Compound  Space group  Theory  Volume [Å3/atom]
Li2CuTaO4  P2/c, no. 13  DFT-r2SCAN  10.6